formula	symmetry	functional	V/N [Å3/atom]
Pd5Te	C2/m	DFT (PBEsol)	15.7
Ta5BN2	R-3m	r2SCAN meta-GGA	12.9